Zr₄Al₂N (space group Pmma, no. 51) by PBEsol => formation energy from the elements -0.72 eV atom⁻¹
V2O5·3H2O (space group C2), (20-1) surface by r²SCAN+rVV10 => E_vac − E_VBM (semilocal DFT) 7.46 eV, semilocal EA 7.21 eV
Ti₂CoAl₃ (space group P6₃/mmc, no. 194) by r²SCAN => mass density 4.42 g/cm3, decomposition energy (negative if stable) 51 meV per atom, energy of cohesion 4.61 eV atom⁻¹, DOS at the Fermi level 0.44 per eV per atom
CaTa₂O₆ (space group R3, no. 146) by r²SCAN => formation energy from the elements -3.22 eV atom⁻¹
Fe₃CoAl₄ (space group P4/mmm, no. 123), neutral v_Fe, Fe-rich by r²SCAN => formation energy 0.79 eV
Zn₇MnV₁₆O₄₈ (space group C2/m, no. 12) by r²SCAN => bulk modulus B 62 GPa
Ag3Au2Zn2 (space group R-3m), (10-17) surface by r²SCAN => specific surface energy 0.83 J m-2
Y₂C electride (101̄4) surface by r²SCAN+rVV10 => specific surface energy 1.09 J m-2
VW (151) surface (space group Cmmm, no. 65) by r²SCAN => electron work function 4.53 eV
ordered Hf₂IrPdSnSb₀.₅As₀.₅ (space group C2, no. 5) by r²SCAN => mass density 11.78 g/cm3, decomposition energy (negative if stable) 20 meV per atom, energy of cohesion 5.88 eV atom⁻¹
LiCdZn₇GaSe₂S₈ (space group P2₁, no. 4) by r²SCAN => volume 20.8 Å^3/atom
Sc₃Hf₆Co₈ (space group I4/mmm, no. 139), neutral v_Sc by r²SCAN => vacancy-induced Δμ_tot -2.56 Bohr magnetons
Na₂Sn₃ON₂ (space group Cm, no. 8) by r²SCAN+rVV10 => formation energy from the elements -0.44 eV atom⁻¹
La4NiRu2Si (space group Pm), (001) surface by r²SCAN (remark: on the second side of (001), C next to La, H to Ru) => r²SCAN co-adsorption energy of adjacent CH₄ fragments -0.57 eV
SrY₁₁Zn₂S₁₀ (space group P4/nmm, no. 129) by r²SCAN => formation energy from the elements -1.96 eV atom⁻¹
L12 TaAl₃ (111) surface by r²SCAN => specific surface energy 0.84 J m-2